Within PET-OMat-S (machine-learned potential), In$_{4}$NP$_{2}$As in P-4m2 is found to have a lowest optical phonon at the zone centre (negative if imaginary) of 47.74 cm⁻¹.
Ba$_{2}$LaZrO$_{6}$ in C2/m (at 8 GPa) was studied in DFT-r2SCAN, where its lowest optical phonon at the zone centre (negative if imaginary) equals 73.18 cm⁻¹.
Within DFT-PBEsol, Ga$_{3}$B$_{4}$P$_{7}$ in I-4m2 (biaxially strained by -2% in the (100) plane) is found to have a lowest optical phonon at the zone centre (negative if imaginary) of 79.99 cm⁻¹.
Within r²SCAN+D3(BJ), GeAsSe in Pnna ((001) in-plane biaxial strain of +3%, no out-of-plane cell relaxation) is found to have a lowest optical phonon at the zone centre (negative if imaginary) of 22.60 cm⁻¹.
MoTa$_{2}$W$_{3}$ in P2/m was studied in EAM (force field), where its lowest optical phonon at the zone centre (negative if imaginary) equals 86.10 cm⁻¹.
Within MACE-MPA-0 (machine-learned potential), Ni5AuSn2 in Amm2 is found to have a lowest optical phonon at the zone centre (negative if imaginary) of 58.65 cm⁻¹.
Within SevenNet-l3i5 (machine-learned potential), TaTi$_{2}$MoCo$_{2}$ in Fmm2 is found to have a lowest optical phonon at the zone centre (negative if imaginary) of 99.95 cm⁻¹.
Y$_{4}$AsSbBi$_{2}$ in P2/m (same cell size and shape as Sc$_{4}$AsSbBi$_{2}$) was studied in PET-MAD-S 1.6 (machine-learned potential), where its lowest optical phonon at the zone centre (negative if imaginary) equals 55.68 cm⁻¹.
AlNbO$_{4}$ in P2$_{1}$/c was studied in SevenNet-0 (machine-learned potential), where its lowest optical phonon at the zone centre (negative if imaginary) equals -28.42 cm⁻¹.
Y$_{2}$InCu$_{3}$O$_{6}$ in C2/m (at 12 GPa) was studied in DFT-PBEsol, where its lowest optical phonon at the zone centre (negative if imaginary) equals -83.43 cm⁻¹, its mean electronic relative permittivity equals 5.369 and its long-wavelength refractive index (mean over directions) equals 2.317.
Bi4Se2S in R-3m was studied in BEEF-vdW, where its lowest optical phonon at the zone centre (negative if imaginary) equals 17.82 cm⁻¹.
Within PET-OMat-S (machine-learned potential), MoPt3 in Pmmn is found to have a lowest optical phonon at the zone centre (negative if imaginary) of 72.92 cm⁻¹.